Computed values

Crystal, Space group, Case, Theory, Remark, Result
reaction H₂O₂ + Si(GeH₃)₃(OSiH₃) → H₂O + Si(GeH₃)₂(OGeH₃)(OSiH₃) in aqueous solution, -, "undissociated molecules at 1 mol/L in pure water, no explicit solvent", r2SCAN-D4/SMD//B3LYP-D4, checked against only a few measurements, Gibbs energy of reaction at 25 °C -435.9 kJ/mol
CoCl₂ + Cl⁻ channel of DEA to gaseous CoCl₃, -, -, r2SCAN-D4//ωB97X-D3(BJ), not checked against measurements, thermochemical threshold energy at 0 K -1.04 eV
[Ni(C₈H₄O₄)(H₂O)₅](aq), -, "octahedral, triplet, ligand bound by 1 carboxyl O; ligand, in any protonation state: phthalate", B3LYP-D4/C-PCM with no outer waters, -, O-H bond length of the most positive H 0.971 Å; zero-point energy 609.2 kJ/mol; coordination number of Ni 6
amorphous SiO2, -, "reaction Si-O + H2O → Si-OH + H-O of one molecule with one Si-O bond, at one 1.65 Å bond picked for a low product, with the attacked Si bonded to 4 O, and the leaving O to 2 Si at an angle of 157° to the bond, with the molecule beside it, before it reacts", r2SCAN+rVV10, a learned potential made the glass, Bader charge of the attacked Si 3.28 e; Bader charge of the leaving O -1.63 e; Bader charge of the molecule's O -1.36 e; Bader charge of the transferred H 0.67 e
pristine RuAl(110), -, "O atom (bonded to W, and to Al and Ru of the surface) of intact adsorbed WOCl4, coverage 1.00 per nm²", r2SCAN+rVV10, "at best metastable, as a reacted form is lower", bond length O-W 1.80 Å; bond length O-Al (to the surface) 1.99 Å; bond length O-Ru (to the surface) 2.28 Å; height above the adsorbate-free surface's top heavy atom 1.6 Å
gas-phase reaction [B(OMe)3]2 → 2 B(OMe)3, -, -, PBE0-D3(BJ), not checked against measurements; the dimer is a loose pair, dissociation enthalpy at 298 K 21.8 kJ/mol; reaction entropy at 298 K and 1 bar 169 J/(mol K)
gas-phase reaction Cd(NMe2)2 → CdH(NMe2) + MeN=CH2, -, -, transition-state theory on PBE0-D3(BJ), not checked against measurements, log10 of the high-pressure rate constant in s⁻¹ (200 °C) -6.0; log10 of the high-pressure rate constant in s⁻¹ (300 °C) -2.6; log10 of the high-pressure rate constant in s⁻¹ (400 °C) -0.2
cyclo[CH₂CH₂CH₂CHCH]* → cyclo[CH₂CH₂CHCHCH]* + H* on the Si-terminated (110) surface of Mo₃Si, -, -, optB88-vdW//rev-vdW-DF2, the same calculation in rev-vdW-DF2 missed its lab check, activation barrier from the adsorbed reactant 0.84 eV; energy of the transition state relative to the gas-phase reactant -0.01 eV
cubic diamond (carbon), -, "defect pair of substitutional B and a single vacancy, charge 0, spin 1/2, about Cs symmetry, nucleus: C with 3 C at 1.50 to 1.51 Å, 2.67 Å from the atom with the most spin", r2SCAN on HSE06 geometries, may be spin-contaminated; in a test radical the isotropic part was over 25% off the all-electron value, isotropic ¹³C hyperfine coupling a -58.1 MHz; axial ¹³C hyperfine coupling b (A∥ = a + 2b) -21.3 MHz
3C-carborundum, -, "Si-site vacancy, 3C polytype, charge -1, spin 3/2, about Td symmetry, nucleus: C with 4 Si at 1.88 to 1.91 Å, 2.96 Å from the atom with the most spin, mean of 12 alike", DD-PBE0 on HSE06 geometries, -, isotropic ¹³C hyperfine coupling a 4.70 MHz; axial ¹³C hyperfine coupling b (A∥ = a + 2b) 1.24 MHz; net spin on the atom (in its Voronoi cell) 0.033 electrons
isolated neutral As–Pd diatomic system, -, "lowest electronic state found, relative to the separate atoms", scalar-relativistic ωB97M-V, not checked against measurements, interaction energy (0.3 Å apart) 9388.5 eV; interaction energy (0.35 Å apart) 6270.6 eV; interaction energy (0.4 Å apart) 4395.8 eV; interaction energy (0.45 Å apart) 3164.4 eV; interaction energy (0.5 Å apart) 2250.4 eV; interaction energy (0.6 Å apart) 1207.0 eV
CH₃CH₂CH₂CH₃/Rh(211), -, -, RPBE//rev-vdW-DF2, the same calculation in rev-vdW-DF2 missed its lab check, adsorption energy (negative if bound) 0.30 eV; formation energy (against CH4(g) and H2(g)) 2.68 eV
β-gallia, #12, "Mg substituting for Ga, on the Ga site with 6 O neighbours at a mean 2.00 Å, net spin 2 μB at charge +1 and 1 μB at charge 0, in a metastable form at charge 0", HISS, this method missed its lab check, transition level above valence band (+1/0) 1.04 eV; transition level below conduction band (+1/0) 4.35 eV
C2 adsorbed at the (011) face of PtSi with Si termination (axis convention b < a < c), -, -, optB88-vdW//rev-vdW-DF2, the same calculation in rev-vdW-DF2 missed its lab check, formation energy (against CH4(g) and H2(g)) 4.98 eV
subsurface P_i in CoSi₂(111) (Si termination), -, "2.0 P atoms/nm², most stable site up to 2.58 Å deep", rev-vdW-DF2, "metastable, as a structure with a displaced host atom lies over 1 eV lower", height of P above the clean surface's top atoms -1.93 Å; distance from P to the nearest Si 2.18 Å; distance from P to the nearest Co 2.26 Å; Bader charge of P -0.89 e
"MeOH adsorbed on GaN(0001), with OH on three in four of the top Ga atoms and H2O on the rest", -, "coverage 0.95 per nm², intact", RPBE-D3//r2SCAN+rVV10, "not checked against measurements; the slab has an unscreened polarization field; the surface is metastable, as it has a lower form", adsorption energy (negative if bound) -0.61 eV
2H-WSe2, P63/mmc, Cd on W's site, HSE06, -, highest stable charge 0.00 e; lowest stable charge -2 e
polar orthorhombic (Pca21) ZrO2 with Sr on 3.12% of the cation sites and Mo on 3.12% of the cation sites, -, "stress-free, one quasi-random Zr30SrMoO64 cell, single domain, axis 1 the long one and 3 along the polarization as counted from fluorite", LDA, not checked against measurements, piezoelectric constant e33 -1.95 C/m²; piezoelectric constant e31 -1.66 C/m²; piezoelectric constant e32 -1.79 C/m²; piezoelectric constant e15 -0.19 C/m²; piezoelectric constant e24 0.84 C/m²
amorphous In-Ga-Zn-O (In:Ga:Zn = 4:1:1), -, "O atom (bonded to 2 In and 2 Ga; 3.27 Å from the defect) at an O vacancy (charge 0; the missing O was bonded to 2 In and 2 Ga; nearest metals Ga at 1.5 Å, Ga at 1.7 Å, In at 2.3 Å, In at 2.4 Å and Ga at 3.4 Å)", r2SCAN, not checked against measurements; a learned potential made the glass; the structure isn't a minimum in HSE06; with the core hole its sign may differ, initial-state O 1s binding-energy shift (relative to its element's mean in the defect-free film) 0.03 eV; initial-state O 1s binding-energy shift (relative to the same atom without the defect) -0.04 eV
one copper atom incorporated on the scandium sublattice of Al₃Sc at 4.9 Å below the Al/Sc-terminated (111) face, -, -, RPBE on rescaled rev-vdW-DF2 geometries, the same calculation in rev-vdW-DF2 missed its lab check on pure metals, "substitution energy (Cu taken from solid Cu, Sc returned to solid Sc) 2.35 eV"
monoclinic HfO₂(1̄11) after fluorination to a coverage of 18.3 F/nm², -, "one impact of a neutral 25 eV H atom, incident along the normal, on a line that passes 1.14 Å from F 1.0 Å above the top and 1.30 Å from Hf 0.5 Å below the top, slab at 0 K, depths below the host's highest atom, negative above it", r2SCAN molecular dynamics, "one trajectory, not a mean", kinetic energy of the projectile (at 0.1 fs) 25.02 eV; kinetic energy of the projectile (at 1 fs) 24.98 eV; kinetic energy of the projectile (at 2 fs) 24.73 eV; kinetic energy of the projectile (at 2.9 fs) 23.94 eV; kinetic energy of the projectile (at 3.8 fs) 23.28 eV; kinetic energy of the projectile (at 4.8 fs) 22.69 eV
MoO(NH₂)Cl* dissociation to MoOCl* + NH₂* on β-Mo₂N(001) (Mo/N termination), -, -, harmonic transition-state theory on RPBE//rev-vdW-DF2, -, "log10 of the forward rate constant in s⁻¹ (200 °C) 6.6; log10 of the forward rate constant in s⁻¹ (300 °C) 7.7; log10 of the forward rate constant in s⁻¹ (400 °C) 8.5; log10 of the backward rate constant in s⁻¹ (300 °C, per site at unit coverages) 8.1"
single Sc atom adsorbed on a suspended h-BN monolayer, -, -, rev-vdW-DF2, such values missed their lab check, transition level above valence band (+2/+1) -1.46 eV; transition level relative to the vacuum level (+2/+1) -7.43 eV; transition level above valence band (+1/0) 1.70 eV; transition level relative to the vacuum level (+1/0) -4.27 eV
a-InGaZnO₄ obtained at a quenching rate of 3 K ps⁻¹, -, "H atom (of a hydroxyl; nearest O at 1.004 and 1.68 Å; its O has Zn at 2.01 Å (which has 4 O), Zn at 2.03 Å (4 O), In at 2.19 Å (6 O)) at interstitial H (charge +1; as a hydroxyl; nearest metals Zn at 2.4 Å, Zn at 2.4 Å, In at 2.6 Å, Zn at 2.7 Å and In at 2.9 Å)", HSE06 on r2SCAN geometries, "such values missed their lab check, which had only other elements; a learned potential made the glass", quadrupole coupling C_Q of ²H 0.184 MHz; field-gradient asymmetry η 0.02